Compound & Space group & Case & Method & ∫(ρ↑ − ρ↓) dV over the atom's Voronoi cell [electrons] \\
\hline
4H-SiC & P6$_3$mc & substitutional O on the C site, 4H polytype, charge +1, spin 1/2, on the hexagonal site of C, about Cs symmetry, nucleus: Si with 4 C at 1.88 to 1.89 Å, 3.09 Å from the atom with the most spin, mean of 2 alike & PBEsol on HSE06 geometries & 0.013 \\